Simulation summary

AgAlSiTe4 in I-4, neutral native Te interstitial (Te_i), supercell size: 35 atoms, reference: pure elements
functional: r²SCAN+D3(BJ)-ATM
energy of formation: 2.26 eV

(10-10)-oriented GdOs2 surface in P63/mmc, t_film = 13.7 Å
functional: r²SCAN
total magnetic moment per atom: 2.28 μ_B/atom

CrV, (010) thin film, ~10 Å thick ({110} of the parent cubic lattice), outermost Cr replaced by W
functional: GGA-PBEsol
mean nearest-neighbour (NN) spacing: 2.464 Å
out-of-plane distance between the outermost atoms: 8.493 Å
shortest interatomic distance between a substituted site and the remainder of the film: 2.464 Å

Cd3STe3Zn in R3m
functional: GGA-PBEsol
remark: without LO-TO splitting
ω_max(Γ): 268 1/cm

RhAg2F8 in C2/m, (001) surface, 8.7 Å film
functional: SevenNet-0 (machine-learned potential)
surface energy σ: 0.07 J/m²

Au8Hf2Zn in Immm
functional: HSE06
remark: doubtful: it includes the strain energy of another functional's geometry
ΔHf: -0.35 eV atom⁻¹

(11-20)-oriented GdPPt surface in P-6m2, t_film = 10.3 Å
functional: r²SCAN
total magnetic moment per atom: 2.37 μ_B/atom

MgPbSe2 in R3m
functional: mBEEF
mh* (harmonic average over directions): 0.407 m0

Ga4Mn2Y in I4/mmm
functional: r²SCAN+rVV10
total magnetic moment per atom: 0.87 μ_B/atom

Ge3S2Se3Sn2 in Cm, neutral Ge vacancy (V_Ge) (next to 2 S and 4 Se), 30-atom host supercell
functional: GGA-PBEsol
average nearest-neighbor outward relaxation at the defect site: 0.104 Å
maximum host-atom displacement Δr_max: 0.157 Å

BiHfV in I4/mmm
functional: r²SCAN
volume per atom: 21.5 Å3/atom

AlCuMg14 in P-6m2
functional: MS0
density of states within about 0.4 eV of the Fermi energy: 0.308 states/eV per atom

ordered Ga0.625Al0.375Sb in Cm, Te atom occupying a Sb lattice site (Te_Sb) (site 2 of 8), on 1 of 24 sublattice sites
functional: r²SCAN
lattice constant a: 7.581 Å
unit-cell parameter b: 4.371 Å
cell parameter along the c axis: 28.45 Å
mean distance between the dopant and its 4 nearest neighbours: 2.764 Å
volumetric strain based on volume per atom: 1.013 %

NbO5V in C2, neutral vanadium on the Nb site, supercell size: 28 atoms, reference: pure elements
functional: MS0
energy of formation: 2.17 eV

CuN2P in I-42d, W atom occupying a Cu lattice site (W_Cu), on 1 of 8 sublattice sites
functional: B3LYP
calculated energy of the lowest unoccupied state relative to the highest occupied state: 0.000 eV

Sc3Si in Pnma, (100) surface, 10.7 Å film
functional: HSE06
WF: 3.63 eV

(110)-oriented GaInLaY surface in P4mm, t_film = 7.8 Å
functional: r²SCAN+SOC
density of states within about 0.2 eV of the Fermi energy: 1.084 states/eV per atom

ScURe4 in P63mc
functional: LDA
remark: doubtful: it includes the strain energy of another functional's geometry
ΔHf: -0.01 eV atom⁻¹

BaSr2SnN in P2/m, Y substituting for Ba, 1 in 6
functional: r²SCAN
density of states within about 0.4 eV of the Fermi energy: 0.797 states/eV per atom

Au7Cu2 in P-62m, neutral Au vacancy (V_Au) (11-fold site), 27-atom host supercell
functional: GGA-PBEsol
remark: doubtful
density of states within about 0.4 eV of the Fermi energy: 0.332 states/eV per atom

CrGaPt6 in P4/mmm, Zn atom occupying a Ga lattice site (Zn_Ga), on 1 of 4 sublattice sites
functional: GGA-PBEsol
density of states within about 0.4 eV of the Fermi energy: 0.920 states/eV per atom
spin polarisation in the vicinity of the Fermi level: 43.35 %
net μ_spin per cell: 9.205 μ_B
highest spin magnetic moment among all atomic sites: 2.512 μ_B

zircon-type HfO4Si, Ir atom occupying a Hf lattice site (Ir_Hf), on 1 of 8 sublattice sites
functional: r²SCAN
net μ_spin per cell: 1 μ_B
highest spin magnetic moment among all atomic sites: 0.542 μ_B

Mg5O6Zn in P-3m1, In atom occupying a Zn lattice site (In_Zn), on 1 of 4 sublattice sites
functional: MACE-MPA-0 (machine-learned potential)
substitutional energy: 1.71 eV

BiK3Nb2O9 in P-3m1, neutral K vacancy (V_K) (site 2 of 2), supercell size: 30 atoms, reference: pure elements
functional: SCAN+rVV10
remark: doubtful: it includes the strain energy of another functional's geometry
energy of formation: 5.26 eV